{"formula": "Na2CuSi2O6", "sg": "P21/c", "xc": "SevenNet-0 (machine-learned potential)", "bulk modulus [GPa]": 40}
{"formula": "YIn2N3", "sg": "P-3m1", "xc": "DFT-LDA", "bulk modulus [GPa]": 186}
{"formula": "MgCd2SSe2", "sg": "Imm2", "xc": "DFT (PBE)", "bulk modulus [GPa]": 48}
{"formula": "ScLuO3", "sg": "R-3c", "xc": "DFT (PBEsol)", "bulk modulus [GPa]": 141}
{"formula": "Ti3PtSi4", "sg": "Pm", "xc": "PET-OMat-S (machine-learned potential)", "bulk modulus [GPa]": 139}
{"formula": "EuZn2PAs", "sg": "P3m1", "xc": "MACE-MPA-0 (machine-learned potential)", "bulk modulus [GPa]": 62}
{"formula": "CuBiN2", "sg": "I-42d", "xc": "PET-MAD-S 1.6 (machine-learned potential)", "bulk modulus [GPa]": 122}
{"formula": "ordered HgSe0.75Te0.25", "sg": "P3m1", "xc": "SevenNet-0 (machine-learned potential)", "bulk modulus [GPa]": 39}
{"formula": "TiMoS4", "sg": "P-6m2", "xc": "PBE+D3(BJ)", "bulk modulus [GPa]": 56}
{"formula": "HgIn2S4", "sg": "P-42m", "xc": "PET-OMAD-S+D3(BJ) (machine-learned potential)", "bulk modulus [GPa]": 38}
{"formula": "ordered Sn0.25Ge0.5Si0.25O2", "sg": "P2/m", "xc": "MACE-MPA-0 (machine-learned potential)", "bulk modulus [GPa]": 212}
{"formula": "rock-salt ZnS", "sg": "Fm-3m", "xc": "SevenNet-l3i5 (machine-learned potential)", "bulk modulus [GPa]": 88, "expt.": "bulk modulus 85 GPa (high-pressure phase, extrapolated to zero pressure, diamond-anvil powder XRD)"}